When the ordered Mg0.5Hg0.25Zn0.25Se (1 1 0) surface (I-42m) (outermost layer HgZnSe2, subsurface Se, from the bulk band edges) is calculated with DFT-HSE06, the electron affinity (EA) is 4.55 eV.